{"formula": "CsCu3Se2", "sg": "P-3m1", "xc": "GGA-PBE", "volume [Å³ per atom]": 31.0}
{"formula": "Pr2CoPtO6", "sg": "P21/c", "xc": "r2SCAN+U", "remark": "4f moments left out", "magnetic moment [μB per atom]": 0.00}
{"formula": "Cs2AgBiBr6", "sg": "Cmcm", "xc": "HSEsol", "calculated band gap [eV]": 1.43, "observed": "Cs2AgBiBr6 (double perovskite, Fm-3m): band gap 1.95 eV (single crystal, indirect)"}
{"formula": "orthorhombic antiperovskite Ca₃PN", "xc": "diffusion Monte Carlo on cohesion (with LDA's fixed nodes, against r2SCAN+rVV10)", "correction by diffusion Monte Carlo to the cohesive energy [eV per atom]": -0.51}
{"formula": "Tc₂PbCaO₆", "sg": "Pmn2₁", "xc": "r²SCAN", "largest atomic moment [μB]": 1.53, "magnetisation [T]": 0.00, "lead of parallel spins over the best other order [meV per magnetic atom]": -265}
{"formula": "AuSbTe", "sg": "C2/m", "xc": "GGA-PBEsol", "volume [Å³ per atom]": 25.3}
{"formula": "SbTe₄SI₃", "sg": "P2₁/m", "xc": "r2SCAN+D4", "density [g/cm³]": 5.35, "energy above competing phases [meV/atom]": 8}
{"formula": "Lu₃Tl₂AsTe₄", "sg": "R3̄m", "xc": "HSE", "calculated least direct gap [eV]": 1.58}
{"formula": "Mn₂PN₃", "sg": "P1", "xc": "r2SCAN+rVV10", "largest atomic moment [μB]": 3.67, "magnetisation [T]": 0.00}
{"formula": "GdLiCs₂I₆", "sg": "Fm3̄m", "xc": "GGA-PBE", "magnetic moment [μB per atom]": 0.00}
{"formula": "BeV₂H₆", "sg": "Immm", "xc": "r²SCAN", "density [g/cm³]": 3.62, "energy above competing phases [meV/atom]": 174, "cohesive energy [eV/atom]": 3.06, "states at Fermi level [per eV per atom]": 0.17}
{"formula": "Sc2Pt2Al", "sg": "Immm", "case": "no spin", "xc": "r²SCAN", "density [g/cm³]": 9.24, "cohesive energy [eV/atom]": 5.80, "states at Fermi level [per eV per atom]": 0.515}
{"formula": "BiCa₂", "sg": "I4/mmm", "xc": "HSE", "calculated least direct gap [eV]": 0.69}
{"formula": "NdLi₄Te₃", "sg": "R3̄m", "xc": "r²SCAN", "density [g/cm³]": 4.54, "energy above competing phases [meV/atom]": 6, "states at Fermi level [per eV per atom]": 0.14}
{"formula": "Fe₂LiF₆", "sg": "C2", "xc": "r2SCAN+U", "calculated least direct gap [eV]": 0.81}
{"formula": "PtLiKSe₃", "sg": "C2/m", "xc": "GGA-PBE", "formation energy [eV per atom]": -0.76}
{"formula": "Rb2CaTa2O7", "sg": "I4/mmm", "xc": "r2SCAN+rVV10", "volume [Å³ per atom]": 14.6}
{"formula": "Sr2MnO4", "sg": "I4/mmm", "case": "start: r²SCAN", "xc": "spin-polarised G0W0 from r2SCAN (with PBEsol+U's spin-orbit coupling added)", "band gap by G0W0 from r2SCAN with spin-orbit coupling [eV]": 2.56, "splitting of the conduction edge between the spins by G0W0 from r2SCAN with spin-orbit coupling [eV]": 0.00, "margin from the conduction edge up to the lowest empty d level by G0W0 from r2SCAN with spin-orbit coupling [eV]": 0.00}
{"formula": "ScCo3B2", "sg": "P6/mmm", "xc": "GGA-PBE", "magnetic moment [μB per atom]": 0.00}
{"formula": "ordered Rb₀.₅Li₀.₅F", "sg": "C2/c", "xc": "HSE", "calculated band gap [eV]": 8.58}
{"formula": "HfN (hafnium nitride)", "sg": "P6₃/mmc", "xc": "r²SCAN", "bulk modulus [GPa]": 274, "observed": "HfN (rock salt, Fm-3m): bulk modulus 306 GPa (from single-crystal elastic constants)"}
{"formula": "RbOH·H₂O", "sg": "Cmc2₁", "xc": "r2SCAN+rVV10", "volume [Å³ per atom]": 11.4}
{"formula": "K₄As₂O₇I₂", "sg": "C2", "xc": "r²SCAN", "formation energy [eV per atom]": -1.54}
{"formula": "KMn₂O₄B", "sg": "C2", "xc": "r2SCAN+U", "volume [Å³ per atom]": 15.6}